Computed values

According to r2SCAN meta-GGA, Ba$_{2}$MgRh$_{4}$Sb$_{3}$ (P$\bar{4}$m2) has a density of states at the Fermi level of 0.70 per eV per atom.
At the r2SCAN meta-GGA level, Mg$_{2}$Ir$_{3}$Zn (P6$_{3}$/mmc) shows a density of states at the Fermi level of 0.64 per eV per atom.
According to r2SCAN meta-GGA, MgV$_{2}$Ga$_{4}$ (I4/mmm) has a density of states at the Fermi level of 0.18 per eV per atom.
At the r2SCAN meta-GGA level, LaAg$_{2}$Zn$_{3}$ (P6/mmm) shows a density of states at the Fermi level of 0.49 per eV per atom.
According to r2SCAN+U, Mn3O5F (P-1) has a density of states at the Fermi level of 0.12 per eV per atom.
At the r2SCAN meta-GGA level, Y$_{2}$Au$_{3}$Al$_{6}$ (P$\bar{6}$2m) shows a density of states at the Fermi level of 0.48 per eV per atom.
At the r2SCAN meta-GGA level, RhPt$_{2}$Zn (Cmmm) shows a density of states at the Fermi level of 0.73 per eV per atom.
At the r2SCAN+rVV10 level, Ba$_{2}$RhPt (R3m) shows a density of states at the Fermi level of 0.30 per eV per atom.
At the r2SCAN meta-GGA level, BaAu2ZnSn (I-4m2) shows a density of states at the Fermi level of 0.42 per eV per atom.
According to r2SCAN+rVV10, BiNi$_{2}$Te$_{3}$ (C2/m) has a density of states at the Fermi level of 0.35 per eV per atom.
At the r2SCAN meta-GGA level, SrPdGa (Pnma) shows a density of states at the Fermi level of 0.59 per eV per atom.
According to r2SCAN meta-GGA, ZrNiB4 (Pbam) has a density of states at the Fermi level of 0.29 per eV per atom.
At the r2SCAN+U level, AgMnO3 (Cmmm) shows a density of states at the Fermi level of 0.28 per eV per atom.
At the r2SCAN meta-GGA level, LaSc$_{2}$Ir$_{9}$ (R$\bar{3}$m) shows a density of states at the Fermi level of 1.12 per eV per atom.
At the r2SCAN meta-GGA level, Ca2NiRuSi2 (P-4m2) shows a density of states at the Fermi level of 0.55 per eV per atom.
According to r2SCAN meta-GGA, Sr2Pd3Bi (R-3m) has a density of states at the Fermi level of 0.35 per eV per atom.